Computed values

r²SCAN+U+rVV10 shifted to the HSE06 gap predicts that LiTl2TiCl6 in C2/m, no. 12 has an energy at which direct absorption first reaches 1 per micrometre of 3.43 eV, a theoretical excess of the optical onset over the energy gap of 0.76 eV, an energy at which direct absorption first reaches 10 per micrometre of 4.66 eV, a coefficient of direct absorption for 589 nm light of 0.00 per μm and an ideal solar conversion efficiency of a 0.5 micron thick PV cell without phonon-assisted absorption of 0.7 %.
r²SCAN shifted to the HSE06 gap gives RbCa2GaO4 in Cmcm, no. 63 an energy at which direct absorption first reaches 1 per micrometre of 4.76 eV, a theoretical excess of the optical onset over the energy gap of 0.25 eV, an energy at which direct absorption first reaches 10 per micrometre of 5.85 eV, a coefficient of direct absorption for 589 nm light of 0.00 per μm and an ideal solar conversion efficiency of a 0.5 micron thick PV cell without phonon-assisted absorption of 0.0 %.